Within r²SCAN+D3(BJ), a sheet of In2AlGaSe2Te2 (space group Pm) (1 layer) (remark: doubtful) is found to have an electron affinity of 4.37 eV.
Within PET-OMat-S (machine-learned potential), MgCaGe$_{2}$Si$_{2}$ (space group R3m, no. 160) is found to have a shear modulus (Hill average) of 32.24 GPa, a Young's modulus (Hill average) of 80.95 GPa, an elastic constant C11 of 112.7 GPa, an elastic constant C12 of 39.10 GPa, an elastic constant C13 of 27.62 GPa and an elastic constant C33 of 88.59 GPa.
indium (space group Cmce, no. 64) was studied in PBE+D3(BJ), where its density of states within about 0.2 eV of the Fermi level equals 0.246 states/eV per atom and its mean Fermi velocity equals 7.465 10⁵ m/s.
Within PBE+D3(BJ), a sheet of Ta2NiSe5 (space group Cmcm) (2 layers) is found to have a density of states within about 0.2 eV of the Fermi level of 0.207 states/eV per atom.
A (11$\bar{2}$0) slab of ordered Ga$_{0.5}$In$_{0.5}$Sb (space group P3m1, no. 156) (8.8 Å film) was studied in DFT-PBE, where its computed band gap equals 0.96 eV. Measurements on bulk Ga0.5In0.5Sb (alloy, F-43m) find a band gap of 0.34 eV.
The (001) surface of Sc2AlN3 (space group Immm) (18.5 Å film) was studied in DFT (LDA) (remark: doubtful: it includes the strain energy of another functional's geometry), where its surface energy equals 2.97 J/m2.
A neutral Al vacancy (site 4 of 5) in GaAl5Sb6 (space group Pm) (24-atom cell) was studied in DFT-PBEsol, where its mean outward shift of the defect site's first shell of neighbours equals -0.273 Å and its largest shift of a host atom equals 0.350 Å.
A (11$\bar{2}$0) slab of SnPbSSe (space group R3m, no. 160) (8.5 Å film) was studied in HSE06@PBE, where its computed band gap equals 1.51 eV.